First-principles data

When adsorbed CH₂C(O)CHC(CH₂)O on Mo(321) is calculated with rev-vdW-DF2, the shortest bond from adsorbate C to surface Mo is 2.27 Å, the shortest bond from adsorbate O to surface Mo is 2.13 Å, the longest C-C bond length within the adsorbate is 1.45 Å and the C-O bond length within the adsorbate is 1.38 Å.